{"compound": "Si vacancy decorated with H near the interface of a SiO2 overlayer on the polar faces of 4H-SiC", "system": "0.7 Å into the 4H-SiC from interface 1, the Si face, (0001), of 4H-SiC against SiO2", "method": "DFT-HSE06", "remark": "one site in one model; a broken-symmetry spin state; this method missed its lab check", "Et − Ev (-1/-2), 4H-SiC [eV]": 1.88}
{"compound": "carbon interstitial (C_i) in the vicinity of the Al2O3–4H-SiC(0001) interface", "system": "1.7 Å into the 4H-SiC from interface 2, the C face, (000-1), of 4H-SiC against Al2O3, bonded to 2 C at charge +2, bonded to 2 C + 1 Si at charge -2", "method": "HISS", "remark": "one site in one model; a metastable level in HSE06; includes a wider rearrangement of the stack; the defect moves or rebonds away from this site; not converged with the cell's size; the same calculation in HSE06 missed its lab check", "Et − Ev (+2/+1), 4H-SiC [eV]": 1.60, "Et − Ev (+1/0), 4H-SiC [eV]": 1.06}